DFT results

crystal	system	theory	remark	initial mean ICOHP of intact Ta–Ta backbonds, surface Ta later bonded to 2 added O [eV]	mean ICOHP of the intact Ta–Ta back bonds after modification, for surface Ta bonded to 2 added O [eV]
clean Ta(110) surface after uptake of 13.0 O atoms/nm²	0.92 nm² cell	r²SCAN+rVV10	from a provisional projection	-2.38	-1.90